- non-crystalline InGaZnO4, In atom (neighbours O at 2.10, 2.12, 2.15, 2.23, 2.30 and 2.32 Å; nearest metal In at 2.96 Å; 5.15 Å from the defect) at an O vacancy (charge +1; the missing O was bonded to 1 In, 1 Ga and 2 Zn; nearest metals Ga at 1.9 Å, Zn at 2.2 Å, Zn at 2.3 Å, In at 2.4 Å and Zn at 3.3 Å): LAK on r2SCAN geometries (remark: not checked against measurements; a learned potential made the glass; it may ionize in a larger cell; the isotropic part lacks core polarization; this form is never the stable one in HSE06) isotropic ¹¹⁵In HFCC 106 MHz, smallest-magnitude principal value of the ¹¹⁵In hyperfine tensor 103 MHz, middle eigenvalue of the In-115 hyperfine matrix (ordered by magnitude) 103 MHz, largest-magnitude eigenvalue of the In-115 hyperfine matrix 111 MHz